V₆C₃P [R3, no. 146] by SCAN (remark: doubtful: it includes the strain energy of another functional's geometry) => formation energy per atom -0.50 eV/atom